Simulation summary

Crystal  Symmetry  System  Theory  Result
MgFeIr  Imma, #74  (103) slab  r2SCAN  surface energy 1.87 J/m^2
LaIn₅  Immm, #71  -  r2SCAN  ρ_calc 7.38 g/cm^3; energy relative to competing phases 18 meV/atom; atomization energy per atom 3.04 eV atom⁻¹; electronic DOS g(EF) 0.44 per eV per atom
K₂SnS₂  P2₁/c, #14  -  r2SCAN+rVV10  shear modulus G 7 GPa; modulus of elasticity in tension 18 GPa
CsMn(SCN)3  P21/c  -  HSE06  calculated band gap 4.17 eV